Mg2Pd5Au2 (C2/m) by r²SCAN -> states at the Fermi level per eV per atom of its element (Pd 4d) 0.42, states at the Fermi level per eV per atom of its element (Au 5d) 0.087
TbNi2P2 (I4/mmm) by r²SCAN -> states at the Fermi level per eV per atom of its element (Tb 5d) 0.29, states at the Fermi level per eV per atom of its element (Ni 3d) 0.38, states at the Fermi level per eV per atom of its element (P 3p) 0.19
TaMn2Fe5 (I4/mmm) by r²SCAN -> states at the Fermi level per eV per atom of its element (Ta 5d) 0.23, states at the Fermi level per eV per atom of its element (Mn 3d) 0.66, states at the Fermi level per eV per atom of its element (Fe 3d) 0.54
Cr2NiB2 (P4/mbm) by r²SCAN -> states at the Fermi level per eV per atom of its element (Cr 3d) 1.11, states at the Fermi level per eV per atom of its element (Ni 3d) 0.62, states at the Fermi level per eV per atom of its element (B 2p) 0.17
YNi5As2 (Immm) by r²SCAN -> states at the Fermi level per eV per atom of its element (Y 4d) 0.38, states at the Fermi level per eV per atom of its element (Ni 3d) 0.80, states at the Fermi level per eV per atom of its element (As 4s) 0.026, states at the Fermi level per eV per atom of its element (As 4p) 0.37
MnCo2Zn (P4/mmm) by r²SCAN -> states at the Fermi level per eV per atom of its element (Mn 3d) 1.31, states at the Fermi level per eV per atom of its element (Co 3d) 1.22, states at the Fermi level per eV per atom of its element (Zn 3d) 0.036
CaMn2Si2 (I4/mmm) by r²SCAN -> states at the Fermi level per eV per atom of its element (Ca 3d) 0.15, states at the Fermi level per eV per atom of its element (Mn 3d) 0.51, states at the Fermi level per eV per atom of its element (Si 3p) 0.15
La2PtZn (Amm2) by r²SCAN -> states at the Fermi level per eV per atom of its element (La 5d) 1.05, states at the Fermi level per eV per atom of its element (La 4f) 0.11, states at the Fermi level per eV per atom of its element (Pt 5d) 0.12, states at the Fermi level per eV per atom of its element (Zn 3d) 0.010